* substitutional nitrogen impurity (N_O) in amorphous InGaZnO<sub>4</sub> prepared by melt quenching at 270 K/ps, in place of an O atom that was bonded to two Zn (1.87, 1.98 Å) and two In (2.08, 2.22 Å): HSE06 (relaxed in HSE06) (remark: a learned potential made the glass; not checked against measurements, and a related check on crystals missed; one site in one model; includes a lasting rearrangement of the glass) donor ionization energy (0/+) 0.41 eV, trap level E<sub>t</sub> − E<sub>v</sub> (-/+) 1.69 eV, trap level E<sub>t</sub> − E<sub>v</sub> (0/+) 1.99 eV